Calculated properties

crystal, symmetry, functional, result, expt.
rock-salt magnesium monosulfide, -, r²SCAN, TO phonon at Γ 236 cm⁻¹, zone-centre TO phonon 237 cm⁻¹ (NaCl type)
SnVRh2, I4/mmm, RPBE, lattice constant a 4.120 Å; lattice constant c 7.420 Å, "a = 4.062, c = 7.291 Å (tetragonally distorted Heusler)"